Computed values

Task: estimate the r²SCAN+rVV10 result for an N atom (in C2H8NSi; bonded to 2 C and Si, and to Al of the surface) of reacted SiH3(NMe2) (split into C2H8NSi (on Al and N) and H (on Al)) on bare (10-10) face of AlN (surface coverage 1.08 nm⁻²) (remark: other products may be lower).
Answer: r(N-C) 1.49 Å, r(N-Si) 1.86 Å, adsorbate–substrate bond distance d(N–Al) 2.01 Å and height relative to the topmost heavy atom of the surface before adsorption 1.8 Å

Task: estimate the r²SCAN+rVV10 result for an N atom (in C8H25N4Ti; bonded to 2 C and Ti; one of 3 alike) of reacted Ti(NMe2)4 (turned into C8H25N4Ti (with H from the slab, on O)) on β-Si3N4 (0001) with surface densities of 6.0 nm⁻² for OH and 6.0 nm⁻² for NH (surface coverage 0.67 nm⁻²) (remark: the surface is metastable, as it has a lower form; other products may be lower).
Answer: r(N-C) 1.45 Å, r(N-Ti) 1.92 Å and height relative to the topmost heavy atom of the surface before adsorption 2.0 Å

Q: What does r²SCAN+rVV10 give for an N atom (in a molecule with no bond to the surface; bonded to 2 C and W; one of 2 alike) of intact adsorbed W(NtBu)2(NMe2)2 on α-cristobalite SiO2(101) slab terminated by 2.4 Me3SiO and 2.4 OH groups per nm² of surface (surface coverage 0.61 nm⁻²) (remark: one of several forms of this termination)?
A: The r(N-C) is 1.45 Å, the r(N-W) is 1.97 Å and the height relative to the topmost heavy atom of the surface before adsorption is 0.3 Å.

Q: What does r²SCAN+rVV10 give for an N atom (bonded to 2 C and In; accepting an H bond from O; one of 3 alike) of intact adsorbed In(NMe2)3 on hydroxylated α-Al2O3(0001), with 15.3 bridging OH per nm² (coverage 0.73 per nm²)?
A: The r(N-C) is 1.45 Å, the r(N-In) is 2.11 Å, the hydrogen-bond distance to the H of the donor O–H group is 1.69 Å and the height relative to the topmost heavy atom of the surface before adsorption is 2.5 Å.

Task: estimate the r²SCAN+rVV10 result for an N atom (bonded to 2 C and Hf) of intact adsorbed Hf(NEt2)4 on pristine Mo(110) (surface coverage 0.65 nm⁻²).
Answer: r(N-C) 1.46 Å, r(N-Hf) 2.11 Å and height relative to the topmost heavy atom of the surface before adsorption 4.8 Å

Task: estimate the r²SCAN+rVV10 result for an N atom (in C12H30N4W; bonded to C and W) of reacted W(NtBu)2(NMe2)2 (turned into C12H31N4OW (with OH from the slab, on Hf and O)) on hydroxylated monoclinic HfO2(-111), with 2.3 terminal OH and 2.3 bridging OH per nm² (coverage 0.57 per nm²) (remark: other products may be lower).
Answer: r(N-C) 1.44 Å, r(N-W) 1.75 Å and height relative to the topmost heavy atom of the surface before adsorption 2.7 Å

Task: estimate the r²SCAN+rVV10 result for an N atom (bonded to C and W) of intact adsorbed W(NtBu)2(NMe2)2 on bare NiSi(010), in the setting Pnma, whose b is the shortest axis (coverage 0.44 per nm²) (remark: the thin slab distorts; the surface is metastable, as it has a lower form; partly dissociated, with a bond stretched by over 18%).
Answer: r(N-C) 1.45 Å, r(N-W) 1.75 Å and height relative to the topmost heavy atom of the surface before adsorption 3.4 Å

Task: estimate the r²SCAN+rVV10 result for an N atom (in C2H6N; bonded to 2 C, and to Ge of the surface) of the adsorbed product of the step Ti(NMe2)4 → Ti(NMe2)3* + NMe2* on bare Ge(100), with buckled dimers (p(2×2)) (coverage 0.78 per nm²) (remark: the product may have lower forms).
Answer: r(N-C) 1.45 Å, adsorbate–substrate bond distance d(N–Ge) 1.88 Å and height relative to the topmost heavy atom of the surface before adsorption 1.3 Å

Q: What does r²SCAN+rVV10 give for an N atom (in C8H24N4Ta; bonded to 2 C and Ta; accepting an H bond from O; one of 4 alike) of the adsorbed product of the step O-H* + Ta(NMe2)5 → O-Ta(NMe2)4* + HNMe2 on amorphous Ta2O5 surface at a coverage of 4.7 OH per nm² (surface coverage 0.79 nm⁻²) (remark: one small patch, and a learned potential made the glass; the surface is metastable, as it has a lower form; the product may have lower forms)?
A: The r(N-C) is 1.46 Å, the r(N-Ta) is 2.14 Å, the hydrogen-bond distance to the H of the donor O–H group is 1.84 Å and the height relative to the topmost heavy atom of the surface before adsorption is 0.4 Å.